{"formula": "Ti6MoAlC4", "sg": "P-6m2, no. 187", "xc": "DFT (LDA)", "remark": "doubtful: it includes the strain energy of another functional's geometry", "formation energy [eV per atom]": -0.70}
{"formula": "TiPtSi", "sg": "P63mc, no. 186", "xc": "TPSS", "formation energy [eV per atom]": -0.92}
{"formula": "TiMo2Al9", "sg": "Fmmm, no. 69", "xc": "hybrid DFT (HSE06)", "formation energy [eV per atom]": -0.39}
{"formula": "InGa5As6", "sg": "P31m", "xc": "SCAN+rVV10", "formation energy [eV per atom]": -0.33}
{"formula": "TiIrPtAu", "sg": "Pmmm, no. 47", "xc": "DFT (r2SCAN)", "formation energy [eV per atom]": -0.58}
{"formula": "Ni3Zn2Al", "sg": "Cmmm, no. 65", "xc": "DFT (r2SCAN)", "formation energy [eV per atom]": -0.39}
{"formula": "Rh2CdGa3", "sg": "Fmmm, no. 69", "xc": "hybrid DFT (HSE06)", "formation energy [eV per atom]": -0.57}
{"formula": "W5Ru", "sg": "Cmmm, no. 65", "xc": "hybrid DFT (HSE06)", "remark": "doubtful: it includes the strain energy of another functional's geometry", "formation energy [eV per atom]": 0.15}
{"formula": "Mg2Cd2Se3Te", "sg": "Cm, no. 8", "xc": "r2SCAN+SOC", "formation energy [eV per atom]": -0.93}
{"formula": "WIr", "sg": "P4/mmm", "xc": "DFT (PBEsol)", "formation energy [eV per atom]": -0.29}
{"formula": "HfAgSn2", "sg": "P4/mmm, no. 123", "xc": "DFT (PBEsol)", "formation energy [eV per atom]": -0.18}
{"formula": "BaSrFe2C6", "sg": "Fm-3m, no. 225", "xc": "WC", "remark": "doubtful: it includes the strain energy of another functional's geometry", "formation energy [eV per atom]": 1.36}
{"formula": "Li2YScSe4", "sg": "P2/m, no. 10", "xc": "BLYP", "formation energy [eV per atom]": -1.72}
{"formula": "calcite LuBO3", "sg": "R-3c, no. 167", "xc": "DFT (r2SCAN)", "formation energy [eV per atom]": -3.35}
{"formula": "Zn3Se2Te", "sg": "P3m1, no. 156", "xc": "DFT (PBEsol)", "formation energy [eV per atom]": -0.55}
{"formula": "LiMgPtP", "sg": "F-43m, no. 216", "xc": "DFT (r2SCAN)", "formation energy [eV per atom]": -0.61}
{"formula": "WRh2Al", "sg": "P4/mmm, no. 123", "xc": "DFT (PBEsol)", "formation energy [eV per atom]": -0.63}
{"formula": "Fr2CaCl4", "sg": "I4/mmm, no. 139", "xc": "DFT (PBEsol)", "formation energy [eV per atom]": -2.22}
{"formula": "KAlSeS", "sg": "C2, no. 5", "xc": "WC", "formation energy [eV per atom]": -1.25}
{"formula": "K2LaRuO6", "sg": "Fm-3m, no. 225", "xc": "r2SCAN+rVV10", "remark": "doubtful: it includes the strain energy of another functional's geometry", "formation energy [eV per atom]": -1.97}
{"formula": "BiSb3Te6", "sg": "Cm, no. 8", "xc": "r2SCAN+D3(BJ)", "formation energy [eV per atom]": -0.16}
{"formula": "V2MoAl", "sg": "P42/mmc, no. 131", "xc": "hybrid DFT (HSE06)", "formation energy [eV per atom]": -0.20}
{"formula": "NbAgIn2", "sg": "P4/mmm", "xc": "DFT (PBEsol)", "formation energy [eV per atom]": -0.01}
{"formula": "Mg4CuAg3Sb4", "sg": "P-43m, no. 215", "xc": "PET-OMAD-S (machine-learned potential)", "formation energy [eV per atom]": -0.26}
{"formula": "Cs2Te5", "sg": "C2/m, no. 12", "xc": "DFT (PBEsol)", "formation energy [eV per atom]": -0.56}
{"formula": "InGa2AlSb4", "sg": "Amm2, no. 38", "xc": "DFT (PBEsol)", "formation energy [eV per atom]": -0.09}
{"formula": "MgAg2SnTe4", "sg": "P-42m, no. 111", "xc": "DFT (PBEsol)", "formation energy [eV per atom]": -0.25}
{"formula": "Rb2AuF", "sg": "R-3m, no. 166", "xc": "DFT (PBEsol)", "formation energy [eV per atom]": -1.31}
{"formula": "La2RuAgC", "sg": "P4/mmm, no. 123", "xc": "RPA@r2SCAN", "formation energy [eV per atom]": -0.23}
{"formula": "CaSr3Zn2", "sg": "P4mm, no. 99", "xc": "BEEF-vdW", "formation energy [eV per atom]": -0.17}
{"formula": "Cu2AlGaSe2Te2", "sg": "C2, no. 5", "xc": "PET-OMAD-S (machine-learned potential)", "formation energy [eV per atom]": -0.37}
{"formula": "LiYS2", "sg": "R-3m", "xc": "RPA@r2SCAN", "remark": "doubtful: it includes the strain energy of another functional's geometry", "formation energy [eV per atom]": -2.21}